{"compound": "gas-phase ion-pair formation e⁻ + GaHEt2 → GaEt2⁺ + H⁻ + e⁻", "method": "ωB97M-V//ωB97X-D3(BJ)", "remark": "not checked against measurements", "thermochemical threshold energy at 0 K [eV]": 8.39}
{"compound": "surface reaction Ni(PF3)2_ads → Ni(PF3)_ads + PF3_ads at the Al/Ni-terminated (110) surface of NiAl", "method": "RPBE//rev-vdW-DF2", "remark": "this method puts whole depositions too far uphill", "reaction energy (each species adsorbed separately) [eV]": 0.26}
{"compound": "a Si dangling bond (backed by two Ge and one Si) near the interface of HfO2/SiO2 on Si0.75Ge0.25(001) strained to Si", "system": "0.6 Å into the Si0.75Ge0.25 from interface 4, the lower (001) face of Si0.75Ge0.25 against SiO2, total charge 0, reaction: Si-H + H′2 → Si-H′ + HH′", "method": "RPBE", "remark": "one path at one site in one model; the same calculation in HSE06 missed its lab check", "energy of the initial state relative to the neutral passivated site alone and H2 in the gas [eV]": 0.66, "energy of the transition state relative to the neutral passivated site alone and H2 in the gas [eV]": 3.10, "energy of the final state relative to the neutral passivated site alone and H2 in the gas [eV]": 0.66}
{"compound": "IrSc2", "space_group": "Fd-3m, #227", "system": "geometry optimized at the r²SCAN level", "method": "PBEsol + Boltzmann transport with a constant mean free path", "remark": "the same calculation in r2SCAN missed its lab check", "ordinary weak-field Hall coefficient at 295 K (negative if electron-like) [×10⁻¹⁰ m³/C]": -8.00}